Calculated properties

We ran ωB97M-V//ωB97X-D3(BJ) on the gas-phase unimolecular decomposition of the MoO2Cl cation to MoO2 + Cl⁺ (remark: not checked against measurements) and found that its dissociation energy (T = 0 K) is 8.09 eV.

We ran ωB97M-V//ωB97X-D3(BJ) on the gas-phase dissociation CoCl2⁺ → CoCl + Cl⁺ (remark: not checked against measurements) and found that its dissociation energy (T = 0 K) is 6.32 eV.

We ran ωB97M-V//ωB97X-D3(BJ) on the gas-phase dissociation Fe(dmbd)(CO)2⁺ → Fe(dmbd)(CO)⁺ + CO (dmbd: 2,3-dimethylbutadiene) (remark: not checked against measurements; a ground state's spin is unsure) and found that its dissociation energy (T = 0 K) is 0.78 eV.

We ran ωB97M-V//ωB97X-D3(BJ) on the gas-phase dissociation GaCl(NH3)⁻ (in loosely held pieces) → GaCl⁻ + NH3 (remark: not checked against measurements; the ion is at best metastable; a dipole-bound anion wouldn't show in this basis) and found that its dissociation energy (T = 0 K) is 0.20 eV.